Calculated properties

| formula | system | method | d_min(Si–C) [Å] | d_max(Si–C) [Å] | d_Si-Cl [Å] | vertical position with respect to the top non-H surface atom prior to adsorption [Å] |
|---|---|---|---|---|---|---|
| clean InP(110) surface | Si atom (bonded to 3 C and Cl) of intact adsorbed SiMe3Cl, coverage 0.68 per nm² | r2SCAN+rVV10 | 1.85 | 1.86 | 2.13 | 3.1 |